Within r2SCAN, Sc4Ir3Hg2 (#65) is found to have a net magnetic moment μ of 0.0 μ_B/atom.